DFT results

## D022 VPd<sub>3</sub> (I4/mmm)
r2SCAN results
reflectance (450 nm): 64 %
reflectance (550 nm): 59 %
reflectance (633 nm): 61 %
reflectance (650 nm): 62 %

## Ni6AlGe (P4/mmm)
r2SCAN results
width of hyperbolic range: 0.00 eV
mean interband ε2 from 800 to 2500 nm: 42

## Rb<sub>2</sub>Mg(SeO<sub>3</sub>)<sub>2</sub> (R-3m)
HSE06 results
calculated least direct gap: 6.15 eV
calculated band gap with spin-orbit coupling: 6.10 eV

## AgFeF<sub>4</sub> (Cmcm)
r²SCAN+U results
elastic constant (C44): 7.3 GPa
elastic constant (C55): 20.0 GPa
elastic constant (C66): 18.4 GPa